Simulation summary

MACE-MPA-0 (machine-learned potential) predicts that La2O3 (space group P6/mmm) (started as P-62m) has an energy relative to the P-3m1 phase of 239.0 meV atom⁻¹.
PBEsol predicts that Cd2SeTe (space group P3m1) has an energy relative to the P-3m1 phase of -99.22 meV atom⁻¹.
RPBE predicts that ordered Si0.5Sn0.5 (space group P6_3mc, #186) (remark: doubtful: it includes the strain energy of another functional's geometry) has an energy relative to the P-3m1 phase of -43.09 meV atom⁻¹.
LDA gives 2H-Si0.5Ge0.5 (remark: doubtful: it includes the strain energy of another functional's geometry) an energy relative to the P-3m1 phase of 0.79 meV atom⁻¹.